Simulation summary

RaSrBr4 in R-3m, rhombohedral, sodium incorporated on the strontium sublattice (NaSr), substituted fraction x = 1/4; r2SCAN; lattice constant a: 5.456 Å; lattice constant c: 26.12 Å; mean distance from the doped site to its 8 nearest neighbours: 3.298 Å; change in volume per atom: -0.140 %
MoPt2-type WPt2, iridium incorporated on the platinum sublattice (IrPt), substituted fraction x = 1/18; LDA (remark: doubtful: it includes the strain energy of another functional's geometry); substitution energy: 0.14 eV
ZrAuGe2 in P4/mmm, tetragonal, neutral vacancy on the zirconium sublattice (VZr), 32-atom supercell, referenced to the pure elements; r2SCAN; defect formation energy: 2.42 eV
La3P2 in R-3m, rhombohedral, (11-20)-oriented surface, 8.3 Å slab; PBEsol; calculated band gap: 0.00 eV